* 4H-Ge: vdW-DF-cx bulk modulus 63 GPa; vs experiment: Ge (phase not stated): bulk modulus = 76.8 GPa (single crystal, 73 K, from single-crystal stiffnesses)
* Co3SSe2 (P4/nmm): rev-vdW-DF2 density 6.049 g/cm³, mean distance to the nearest neighbour 2.237 Å, lattice constant a 3.605 Å, lattice constant c 15.50 Å, mean distance from the Co site to its 8 nearest neighbours 2.406 Å
* La2Y3LuO9 (Cm, No. 8), ε_biax = -2% in the (100) plane: SevenNet-0 (machine-learned potential) energy relative to the unstrained cell 8.605 meV/atom, mean in-plane stress, positive in tension -4.668 GPa
* Zr2InC MAX phase (P63/mmc), +2% biaxial strain in the (0001) plane, other dimensions held: rSCAN calculated band gap 0.0 eV
* ordered In0.75Ga0.25P0.5As0.5 (Amm2, No. 38), P = 2 GPa: PBEsol calculated smallest direct gap 0.204 eV
* MnCoNi (I4mm, No. 107): MACE-MPA-0 (machine-learned potential) shear modulus (Hill average) 84.49 GPa, Young's modulus (Hill average) 200.6 GPa, elastic constant C11 220.6 GPa, elastic constant C12 -11.59 GPa, elastic constant C13 87.52 GPa, elastic constant C33 230.9 GPa
* Ni (Im-3m): r2SCAN net magnetic moment 0.6 μB/atom; vs experiment: Ni (bcc, Im-3m): saturation moment per atom = 0.52 μB (film under 3.5 nm thick on GaAs(001))
* AsVSe4 (P-6m2, No. 187): PBE+D3(BJ) net magnetic moment 0.2 μB/atom